{"compound": "SrAg2Te2", "space_group": "I4/mmm", "method": "LDA", "hole effective mass (harmonic mean over directions) [m0]": 0.425}
{"compound": "Bi2GeSb2Te7", "space_group": "P-3m1", "method": "HSE06", "calculated direct band gap [eV]": 0.694}
{"compound": "MgCd4Te2Se3", "space_group": "P1", "method": "PBEsol", "cell volume per atom [Å³ per atom]": 30.1}
{"compound": "AuGaSSe", "space_group": "I2_12_12_1", "method": "OFR2", "remark": "doubtful: the gap is so narrow that the bands may be crossed or inverted", "calculated energy band gap [eV]": 0.03}